Calculated properties

With GGA-PBEsol, we obtain for the band of the Ge-Cl stretch of Cl bonded to Ge (one mode per cell) at the reacting site after the step SiH2Cl2(g) → SiH2Cl* + Cl* (at two bonded surface atoms (bare Ge and bare Ge)) on Si(110) slab with H atoms on the remaining surface sites (lateral cell size 1.3 nm²) (remark: not checked against measurements; the product may have lower forms; less sure, as it couples to atoms that were held) an absolute IR intensity A per cell (E-field perpendicular to the surface) of 2.0 km/mol.

With r2SCAN+rVV10, we obtain for the band of the bend of OH bonded to Si (mixed with the Si-O stretch of OH bonded to Si; motion of the slab's own bonds; one mode per cell) at the reacting site before the step O-SiMe3* + SiH2Cl2 → O-SiH2Cl* + SiMe3Cl (earlier: SiMe3(NMe2) binds at O-H and loses NMe2 as HNMe2) on α-cristobalite SiO2(101) with 4.9 single silanols per nm² (1.6 nm² cell) (remark: not checked against measurements) an absolute IR intensity A per cell (E-field perpendicular to the surface) of 1.2 km/mol.

With GGA-PBEsol, we obtain for the band of the C-C stretch of CH3 bonded to C (mixed with the skeletal bend at C bonded to three C and Hf; one mode per cell) at the reacting site after the step N-H* + Hf(MeCp)2Me(OMe) → N-Hf(MeCp)2(OMe)* + CH4 on β-Si3N4(0001) surface terminated with 6.0 NH2 and 6.0 NH per nm² (lateral cell size 1.5 nm²) (remark: not checked against measurements; the product may have lower forms; rough, from few k-points) an infrared intensity per cell, sum of the two in-plane polarizations of 29 km/mol.

With GGA-PBEsol, we obtain for the band of the bend of OH bonded to two Zn (the lower in wavenumber of 2 such; one mode per cell) at the reacting site after the step O-H* + O-AlMe2* → (O)2AlMe* + CH4 (earlier: AlMe3 monomer binds at O-H and loses Me as CH4) on amorphous InGaZnO4 slab bearing 6.9 OH per square nanometer of surface (lateral cell size 1.2 nm²) (remark: not checked against measurements; one small patch, and a learned potential made the glass; another conformer than in r2SCAN+rVV10; the product may have lower forms) an absolute IR intensity A per cell (E-field perpendicular to the surface) of 2.4 km/mol.

With r2SCAN+rVV10, we obtain for the band of the umbrella of CH3 bonded to N (mixed with the antisymmetric deformation of CH3 bonded to N; 8 modes per cell) at the reacting site after the step Ti(NMe2)4 → Ti(NMe2)3* + NMe2* on Ru(0001)-(2×2)-O (hcp hollow, 1/4 ML) (lateral cell size 1.0 nm²) (remark: not checked against measurements; the product may have lower forms) an absolute IR intensity A per cell (E-field perpendicular to the surface) of 1.1 km/mol.